Calculated properties

Task: estimate the HSE06 result for Sc on La's site in hexagonal La2O3 [P-3m1] (charge +1, spin 1/2, about Cs symmetry, nucleus: La with 7 O at 2.33 to 2.71 Å, 5.25 Å from the atom with the most spin, mean of 2 alike) (remark: the isotropic part lacks core polarization).
Answer: smallest-magnitude principal value of the HFC tensor A(¹³⁹La) 1.12 MHz, lanthanum-139 principal hyperfine constant A$_{2}$ (second largest in magnitude) 1.22 MHz and principal ¹³⁹La hyperfine coupling of largest magnitude 3.95 MHz

Q: What does HSE06 give for a defect pair of Zn on the Al site and La on the Al site in alpha-aluminium oxide (charge 0, spin 1/2, about C1 symmetry, nucleus: La with 10 O at 2.14 to 3.00 Å, part of the defect, 4.12 Å from the atom with the most spin) (remark: the isotropic part lacks core polarization)?
A: The smallest-magnitude principal value of the HFC tensor A(¹³⁹La) is 12.5 MHz, the lanthanum-139 principal hyperfine constant A$_{2}$ (second largest in magnitude) is 13.0 MHz and the principal ¹³⁹La hyperfine coupling of largest magnitude is 138 MHz.

Task: estimate the HSE06 result for La on Hf's site next to Sn on Hf's site in monoclinic HfO2 [P21/c] (charge 0, spin 1/2, about C1 symmetry, nucleus: La with 7 O at 2.23 to 2.48 Å, part of the defect, 4.45 Å from the atom with the most spin) (remark: the isotropic part lacks core polarization).
Answer: smallest-magnitude principal value of the HFC tensor A(¹³⁹La) 62.7 MHz, lanthanum-139 principal hyperfine constant A$_{2}$ (second largest in magnitude) 63.1 MHz and principal ¹³⁹La hyperfine coupling of largest magnitude 135 MHz